Calculated properties

[vdW-DF-cx] tetragonal GaO₆Pb₂Sb [#123] (remark: doubtful: the gap is so narrow that the bands may be inverted): hole effective mass mh* harmonically averaged over directions = 1.574 m_0
[DFT-PBE] monoclinic HgS₄Se₄Zn₇ [#6], ε_biax = +2% in the (001) plane: hole effective mass mh* harmonically averaged over directions = 0.292 m_0, E(ε) − E(0) = 6.158 meV per atom, avg. in-plane stress (+ = tension) = 2.253 GPa
[DFT-PBEsol] rhombohedral scandium aluminum indium oxide (ScAlIn₂O₆) [#146], uniaxially strained by -3% along [0001] (remark: doubtful): hole effective mass mh* harmonically averaged over directions = 2.932 m_0
[DFT (r2SCAN)] orthorhombic lutetium aluminum oxide (LuAlO₃) [#74], +3% shear deformation between [100] and [010]: hole effective mass mh* harmonically averaged over directions = 1.041 m_0, E(ε) − E(0) = 2.663 meV per atom, tangential stress = 2.906 GPa
[DFT (r2SCAN)] tetragonal GeHfO₄ [#115] (remark: doubtful): hole effective mass mh* harmonically averaged over directions = 1.630 m_0
[DFT-PBEsol] trigonal Al₃As₂P [#156]: hole effective mass mh* harmonically averaged over directions = 0.258 m_0
[DFT-PBE] SnGeS4 [I-4], +2.4% uniaxial strain along [100] (remark: doubtful): hole effective mass mh* harmonically averaged over directions = 0.630 m_0
[GLLB-SC] ZnSiO3 [C2/m], -0.75% uniaxial strain along [010] (remark: doubtful): hole effective mass mh* harmonically averaged over directions = 1.150 m_0
[r2SCAN+rVV10] demicheleite-(Cl) (BiClS), uniaxially strained by -1.5% along [010]: hole effective mass mh* harmonically averaged over directions = 0.691 m_0
[DFT-PBE] orthorhombic AsBaBrPb [#25] (remark: doubtful: the gap is so narrow that the bands may be inverted): hole effective mass mh* harmonically averaged over directions = 0.967 m_0
[DFT-PBEsol] monoclinic gallium aluminum nitride (Ga₅Al₃N₈) [#8], uniaxially strained by -0.75% along [001]: hole effective mass mh* harmonically averaged over directions = 0.552 m_0, E(ε) − E(0) = 0.596 meV per atom, uniaxial stress (+ tensile, − compressive) = -2.225 GPa
[PBE+D3] tetragonal Br₃Cl₃Cs₂Pb₂ [#115], P = 1 GPa: hole effective mass mh* harmonically averaged over directions = 0.124 m_0
[mBJ] rhombohedral cadmium cobalt tin oxide (CdCo₂SnO₆) [#146]: hole effective mass mh* harmonically averaged over directions = 3.123 m_0
[DFT (r2SCAN)] monoclinic gallium aluminum nitride (GaAl₃N₄) [#8], ε_biax = -1% in the (001) plane: hole effective mass mh* harmonically averaged over directions = 0.689 m_0
[WC] tetragonal Ag₂CMg₂S [#99]: hole effective mass mh* harmonically averaged over directions = 0.263 m_0
[PBEsol+D3(BJ)] CuTe2I [P21/c], +4.5% shear strain between [001] and [010]: hole effective mass mh* harmonically averaged over directions = 0.640 m_0
[DFT-PBEsol] Ga4TeSeS2, sheet: hole effective mass mh* harmonically averaged over directions = 0.212 m_0
[optB88-vdW] cubic tin lanthanum niobium oxide (Sn₂LaNbO₆) [#225]: hole effective mass mh* harmonically averaged over directions = 0.475 m_0
[PBEsol+D3] rhombohedral magnesium cadmium tin oxide (MgCdSn₂O₆) [#146]: hole effective mass mh* harmonically averaged over directions = 2.153 m_0
[DFT-PBEsol] pyrite-type P₂Pt [#205], (001) in-plane biaxial strain of +3%, no out-of-plane cell relaxation (remark: doubtful): hole effective mass mh* harmonically averaged over directions = 0.225 m_0
[RPBE] Ba2ZrSnO6 [P4/mmm]: hole effective mass mh* harmonically averaged over directions = 1.206 m_0
[GLLB-SC] Ti2Pt2GeSi [R3m], +2% biaxial strain in the (11-20) plane: hole effective mass mh* harmonically averaged over directions = 0.651 m_0
[DFT-PBE] hafnium zirconium selenide (HfZrSe₄), nanosheet: hole effective mass mh* harmonically averaged over directions = 0.171 m_0
[DFT-PBE] orthorhombic GeO₈Sn₃ [#65]: hole effective mass mh* harmonically averaged over directions = 1.553 m_0